Calculated properties

## Ag3RbSe2 (100) in C2/m, film thickness 15.0 Å
PBEsol results
specific surface energy: 0.5 J m-2

## CdZn4Se4Te in I-4m2, (100) surface, 8.2 Å film
PET-OMAD-S (machine-learned potential) results
specific surface energy: 0.3 J m-2

## C3Hf4 (10-11) in R-3m, film thickness 5.6 Å
N12 results
remark: doubtful: it includes the strain energy of another functional's geometry
specific surface energy: 3.3 J m-2

## MoNb11 (010) in Cmmm, film thickness 6.9 Å
PET-OMAD-S (machine-learned potential) results
specific surface energy: 2.2 J m-2

## CuIr2Mg3 (100) in Cmmm, film thickness 4.3 Å
PBEsol results
specific surface energy: 1.3 J m-2

## Hf2Sb (001) in I4/mmm, film thickness 18.9 Å
HSEsol results
remark: doubtful: it includes the strain energy of another functional's geometry
specific surface energy: 2.7 J m-2

## AlAsInP (100) in Pmn21, film thickness 4.1 Å
WC results
remark: doubtful: it includes the strain energy of another functional's geometry
specific surface energy: 0.6 J m-2

## N2TaW (11-20) in P3m1, film thickness 4.5 Å
MACE-MPA-0 (machine-learned potential) results
remark: doubtful: the cells may differ in a second way, such as a distortion that only some of them made, so their differences needn't come from the stated change
specific surface energy: 1.3 J m-2